N substituting for O (N_O) (1-fold site) in vanadyl molybdate (space group P4/n, No. 85) (x_N = 10%) was studied in DFT (r2SCAN), where its average distance from the dopant atom to the nearest neighboring atom equals 1.583 Å.
Within DFT (PBE), a (010)-oriented film of WHfO4 (film thickness ca. 10 Å, Miller indices {110} in the underlying tetragonal lattice, Se substitution at the outermost O positions) is found to have an average nearest-neighbor distance ⟨dNN⟩ of 2.074 Å, a thickness between the outermost atoms of 11.17 Å and a distance from a substituted site to the nearest host atom in the film of 2.439 Å.